DFT results

[r2SCAN+rVV10//rev-vdW-DF2] elementary step *MoF → *Mo + *F on Mo(110) (remark: the same calculation in rev-vdW-DF2 missed its lab check): forward activation barrier from the adsorbed reactant = 0.62 eV
[optB88-vdW//rev-vdW-DF2] the reaction CH2CC* → CH2C* + C* on Ru(0001) (remark: the same calculation in rev-vdW-DF2 missed its lab check): forward activation barrier from the adsorbed reactant = 1.03 eV